First-principles data

LDA predicts that the (100) facet of TiCuGeSi (P4/nmm) (d_slab = 5.4 Å) has a WF of 4.59 eV.
r2SCAN+SOC predicts that the (100) facet of Ta₃Pd (Cmmm) (d_slab = 10.3 Å) (remark: doubtful: it includes the strain energy of another functional's geometry) has a specific surface energy of 2.75 J/m2.
PBEsol gives MgCd₃Se₃Te (P3m1) a directional harmonic mean hole mass ⟨1/mh*⟩⁻¹ of 0.218 m₀, a Hill shear modulus of 14.04 GPa, a polycrystalline Young's modulus (Hill) of 38.29 GPa, a C11 of 67.84 GPa and a C12 of 39.87 GPa.
HSE06 predicts that the (001) facet of Li₂O (P4₂/mnm) (d_slab = 9.2 Å) has a calculated min. direct gap of 4.440 eV.
PBEsol predicts that the (110) facet of ScTiCo₂ (P4/mmm) (d_slab = 4.2 Å) has a WF of 3.80 eV.
PBEsol gives MgLaY (I4mm) an average volume per atom of 30.0 Å³ per atom.
PBEsol predicts that the (110) facet of Ca₄LaSe₅ (I4/mmm) (d_slab = 8.9 Å) has a specific surface energy of 0.47 J/m2.
rev-vdW-DF2 predicts that Nb2Te3Se3 (Pm) has an average volume per atom of 24.3 Å³ per atom.